Calculated properties

Crystal, Symmetry, experiment, Method, Result
NaCl-type potassium hydride, -, formation enthalpy -14.4 kcal/mol, r2SCAN, formation energy from the elements -0.29 eV/atom
TaBaRbSe₄, P2₁/m, -, r2SCAN+rVV10, calculated smallest direct gap including spin–orbit coupling (SOC) 2.40 eV
Li₄PoO₄, Cmcm, -, r2SCAN, a-axis hole effective mass 1.1 m_0; c-axis hole effective mass 2.2 m_0; effective hole mass parallel to b 3.4 m_0
Mg8Zn2In, C2/m, -, r2SCAN, unscreened plasma energy of the conduction electrons 5.65 eV; lowest unscreened intraband plasma energy over electric-field directions 5.39 eV; lowest plasmon energy 11.25 eV; plasmonic quality factor −ε1/ε2 at 633 nm 1.5; absorptance averaged over the solar spectrum in the opaque limit 17 %; luminous transmittance of a 10 nm thick film 18 %
Zn₄Cu, I4/m, -, r2SCAN, ε2^inter(0.5 eV) 27; ε2^inter(0.75 eV) 9.8; ε2^inter(1 eV) 30; ε2^inter(1.25 eV) 41; ε2^inter(1.5 eV) 37; ε2^inter(2 eV) 23
Ba₂OAtF, C2/m, -, r2SCAN+rVV10, Ba–O nearest-neighbor distance 2.54 Å; Ba–F nearest-neighbor distance 2.58 Å; Ba–At nearest-neighbor distance 3.74 Å
Al₄RhLa, Pmma, -, r2SCAN, volume 19.1 A^3/atom
NiMo₅Ta₆, Immm, -, r2SCAN, abs(m_spin) on Ni (SOC) 0.23 μB
VAgTl₂Cl₆, C2/m, -, r2SCAN+U+rVV10, mean Bader charge on thallium atoms 0.79 e; mean Bader charge on silver atoms 0.62 e; mean Bader charge on vanadium atoms 1.76 e; mean Bader charge on chlorine atoms -0.66 e
Ac2ZnCrO6, P4/mmm, -, r2SCAN+U, energy above the hull (EAH) 21 meV atom⁻¹; theoretical density 8.94 g cm⁻³; spin-orbit-corrected formation energy per atom -2.902 eV/atom
Sr3CaTa2O9, P21/c, -, r2SCAN, ΔE(VB1–VB2) 0.00 eV
Zn₃CuRb₄F₁₂, I4/mmm, -, r2SCAN+U, formation energy from the elements -2.72 eV/atom